DFT results

r²SCAN gives the (010) surface of YPdGa2 (Cmcm) (ending in Pd over 2 Ga) an outward displacement of the outermost Pd atoms relative to the slab centre of -0.28 Å.
r²SCAN gives the (100) surface of TaCoGe (Pnma) (ending in Ta over Co) an outward displacement of the outermost Ta atoms relative to the slab centre of -0.49 Å.